{"formula": "amorphous multicomponent oxide with In, Ga and Zn cations in a mole ratio of 2:1:1", "case": "hydroxyl's H at an O vacancy holding two H (charge +2)", "xc": "LAK on r2SCAN geometries", "remark": "such values missed their lab check, which had only other elements; a learned potential made the glass; some sites include a lasting rearrangement of the glass", "magnitude of the ²H NQCC C_Q, 7-site average [MHz]": 0.232, "smallest absolute ²H quadrupole coupling constant C_Q among 7 sites [MHz]": 0.174, "unsigned quadrupolar coupling C_Q of the ²H nucleus, greatest value among 7 sites [MHz]": 0.291, "1σ spread in the magnitude of C_Q(²H) across 7 sites [MHz]": 0.044}
{"formula": "clean Si(001)-2×1", "case": "reaction SiH2(g) → SiH2* (addition to dangling bonds; the Si atom bridges the two sites) at neighbouring atoms of two dimers in one row (bare Ge and bare Ge), 2.36 nm² cell", "xc": "HSE06-D3(BJ)//r2SCAN+rVV10", "remark": "not checked against measurements; a state with two lone dangling bonds may have a lower, spin-polarized form; a structure isn't fully relaxed", "E(product) − E(separated reactants) [eV]": -3.20}
{"formula": "gaseous RhH(PF3)4", "case": "name: hydridotetrakis(trifluorophosphine)rhodium", "xc": "ωB97X-D3(BJ)", "R_Rh–H [Å]": 1.593, "shortest central atom–ligand distance d(Rh–P) [Å]": 2.204, "max. central atom-ligand distance d(Rh-P) [Å]": 2.215, "H-Rh-P bond angle (min.) [degrees]": 82, "maximum H-Rh-P angle [degrees]": 180, "narrowest P–Rh–P angle [degrees]": 98}
{"formula": "an O vacancy with added F near the interface of amorphous Al2O3 on amorphous SiO2", "case": "0.6 Å into the amorphous Al2O3 from interface 1", "xc": "HSE06", "remark": "one site in one model", "total spin magnetisation in charge state +1 [Bohr magnetons]": 0.00, "shortest bond length of the F atom, to Si, charge state +1 [Å]": 1.626, "IAO charge of the F atom, charge state +1 [e]": -0.46}
{"formula": "4H-SiC", "case": "Ge(Si)–Hᵢ pair, 4H polytype, charge 0, spin 1/2, on the quasi-cubic site of Si, about Cs symmetry, nucleus: Ge with 4 C at 1.95 to 1.96 Å, part of the defect, 2.5 Å from the atom with the most spin", "xc": "r2SCAN on HSE06 geometries", "remark": "this charge is never the stable one; the isotropic part lacks core polarization", "isotropic ⁷³Ge hyperfine constant [MHz]": -6.00, "anisotropic ⁷³Ge hyperfine coupling constant b (A∥ = a + 2b) [MHz]": -0.39}
{"formula": "dissociative attachment process e + RuCl₂ → Cl + RuCl⁻ in the gas phase", "xc": "CCSD(T)//ωB97X-D3(BJ)", "remark": "not checked against measurements", "minimum energy thermochemically required for the reaction at 0 K [eV]": 2.48}
{"formula": "interstitial H at the Σ11 (113)[1-10] symmetric tilt grain boundary in fluorite CoSi2", "case": "2.13 solute atoms per nm²", "xc": "LAK + Landauer transport", "remark": "the same calculation in r2SCAN missed its lab check on pure metals' clean boundaries", "solute-induced increase in specific grain boundary resistance [fΩ m²]": 0.51, "areal resistance [fΩ m²]": 2.56, "mean electron reflection probability [%]": 67.1, "ballistic Landauer conductance per unit area [×10¹⁵ S/m²]": 0.2623}
{"formula": "gas-phase ion-pair formation e⁻ + NEt → H2CN⁺ (rearranged) + CH3⁻ + e⁻", "case": "parent molecule: ethylnitrene", "xc": "r2SCAN-D4//ωB97X-D3(BJ)", "remark": "not checked against measurements", "minimum energy thermochemically required for the reaction at 0 K [eV]": 8.68}
{"formula": "iron-doped ZrO₂, antipolar orthorhombic phase (Pbca), 12.5% of cation sites doped, 3.12% of oxygen sites vacant as compensation", "case": "stress-free, one quasi-random Zr28Fe4O62 cell", "xc": "HSE06 on r2SCAN+rVV10 geometries", "remark": "not checked against measurements", "energy of the highest filled state with respect to the polar Pca2_1 phase's, with the anions as the alignment reference [eV]": -0.13, "CBO with respect to the polar Pca21 phase, aligned at the anions [eV]": 0.04}
{"formula": "Ge (Fd-3m) with Si on 0.463% of the Ge sites (2.0×10²⁰ cm⁻³)", "case": "periodic array of neutral dopants, at the undoped r2SCAN lattice, no spin-orbit coupling, conduction band edge taken at L", "xc": "TASK on r2SCAN geometries", "remark": "not checked against measurements", "VBM shift upon doping, with host-core alignment [eV]": -0.003, "spectral weight P_Km(k) of the valence band edge state [%]": 100, "Si character of the VBM [%]": 0.3, "doping-induced conduction band edge shift (aligned at the host cores) [eV]": 0.001, "unfolded spectral weight of the conduction band minimum [%]": 100, "Si contribution to the conduction band minimum [%]": 0.3}
{"formula": "pristine (100) surface of TiN", "case": "CF3C2H4SH adsorbed, 1.16 nm² cell", "xc": "r2SCAN+rVV10", "adsorption-induced change in cell dipole moment, positive with the positive end outward [e Å]": 0.25, "adsorbate-induced work function shift [eV]": -0.41, "ZPE correction to the adsorption energy [eV]": 0.02, "ΔS_ads^harm at 250 °C, 1 bar [J/(mol K)]": -185}
{"formula": "Al", "sg": "Fm3̄m", "case": "Si-F complex (substitutional Si and off-center substitutional F on two Al sites), 108-site supercell, 3.34 Å apart, on lattice sites 4.88 Å apart, sharing 2 host neighbours, F beside 3 Al", "xc": "r2SCAN", "change in relaxation volume upon pair formation [Å^3]": 0.2, "max. displacement of a matrix atom [Å]": 0.17, "q_Bader(Si) [e]": -1.65, "minimum Si-Al distance [Å]": 2.74, "offset Δr(Si) from the lattice site [Å]": 0.10, "q_Bader(F) [e]": -1.04}